With r²SCAN, we obtain for GeInF5 (C2/c) a ⟨dNN⟩ (In site, 6-fold coordination) of 2.088 Å. Calculations on LiAg2In3O6 (C2/m, monoclinic) with r²SCAN yield a ⟨dNN⟩ (In site, 6-fold coordination) of 2.187 Å.